Computed values

We ran r2SCAN+rVV10 on an O atom (in ClMoO2; bonded to Mo) of reacted MoO2Cl2 (split into ClMoO2 (on Co) and Cl (on Co)) on adsorbate-free Co (0001) facet (θ = 1.19 nm⁻²) (remark: other products may be lower) and found that its O-Mo bond distance is 1.68 angstrom and its vertical distance above the highest heavy atom of the adsorbate-free surface is 3.1 angstrom.